DFT results

ScCu2 (I4/mmm), (112) surface / r²SCAN / work function: 3.05 eV